According to PET-OMat-S (machine-learned potential), In<sub>3</sub>Cu<sub>3</sub>SeS<sub>5</sub> (#157) has a lowest Γ-point phonon frequency excluding acoustic modes (imaginary reported as negative) of 36.12 1/cm.
At the r²SCAN level, AlZn<sub>3</sub>Ni<sub>4</sub> (#139) (at p = 5 GPa) (remark: without LO-TO splitting) shows a highest optical phonon frequency at Γ of 352 1/cm.